First-principles data

Q: What does GGA-PBEsol give for TaPt in Cmcm?
A: The bulk modulus B0 is 258 GPa.

Task: estimate the mBEEF result for cubic Pd2NaH in Fd-3m, no. 227.
Answer: volume per atom 15.6 Å3/atom

Task: estimate the r2SCAN+D3(BJ)-ATM result for SrSnF6 in P312 (+1.8% shear strain between [11-20] and [1-100]).
Answer: static dielectric constant 6.2

Q: What does r²SCAN give for RuWO5 in I4mm (remark: doubtful)?
A: The enthalpy of formation is -1.45 eV atom⁻¹.